Calculated properties

At the r2SCAN+rVV10 level, Na3SeS2 [P321, #150] shows a density of 2.56 g/cm³, an energy above competing phases of 18 meV/atom and a cohesive energy of 3.03 eV/atom. According to a learned potential (on structures that it relaxed and DFT didn't), Ba2BiCuO6 [Fm-3m] (ion: O, by: vacancy, directions: 3) has a migration barrier for O by vacancies in all three directions, by a learned potential of 0.91 eV. According to r2SCAN+rVV10, Ba8CoFe3S16 [Pm] (remark: the magnetic order is undecided) has a largest atomic moment of 3.18 μB, a magnetisation of 0.00 T, a size of the spin polarisation at Fermi level of 0.00 % and a lead of parallel spins over the best other order of -42 meV per magnetic atom. At the r²SCAN level, Pt2LaBaSi6 [P4mm, #99] shows a surface energy of the lowest termination of the easiest face of 0.78 J/m². According to r²SCAN, K16O9 [I4/mmm, #139] has a magnetic moment of 0.00 μB per atom. At the GGA-PBEsol level, Hf5U3C8 [C2/m, #12] shows a formation energy of -0.63 eV per atom. According to the study of a defect in HSE06 (with r2SCAN's lattice and size correction), the point defect H(i) in kesterite-type copper zinc silicon selenide has a defect's donor level by HSE06, below the conduction-band bottom of 1.12 eV, a defect's acceptor level by HSE06, above the valence-band top of 0.95 eV, a defect's deepest level by HSE06, from the nearer band edge of 0.95 eV and a formation energy of interstitial H⁺ at the valence-band top, from H2 gas, by HSE06 of 1.14 eV. At the r²SCAN level, a (023)-oriented surface of Hf3GeSi5 [Cmcm, #63] shows a surface energy of 1.34 J/m². According to r²SCAN, the (001) surface of Li3Ga7N8 [Pmc21] (remark: may be polar) has a surface energy of 0.90 J/m². At the r²SCAN level, Nb8BaO14 [Pbam, #55] shows a shear modulus of 113 GPa and a Young's modulus of 283 GPa. At the the study of a defect (r2SCAN, along one configuration coordinate) level, the point defect Ni(Cu) in MgCuLiSiS4 [I-4, #82] shows a room-temperature width of the acceptor's emission band of 0.33 eV and a defect's Huang-Rhys factor of 6.9. According to r²SCAN, BaY2Zr6N9 [C2/m] has a volume of 13.4 Å³ per atom. According to r2SCAN+rVV10, a (0001)-oriented surface of ThLa2 [P-3m1, #164] has a surface energy of 0.78 J/m². According to r2SCAN+rVV10, Ac9RaSb6Te3Se [P4/mmm, #123] has a density of 7.51 g/cm³, an energy above competing phases of 29 meV/atom, a cohesive energy of 4.84 eV/atom and a states at Fermi level of 0.30 per eV per atom. According to r²SCAN, a (001)-oriented surface of Sc3Sb2 [P4/nmm, #129] has a work function of 4.15 eV. At the r2SCAN+rVV10 level, Al3Hf6Ge7Te2 [I-4m2, #119] shows a calculated band gap of 0.00 eV.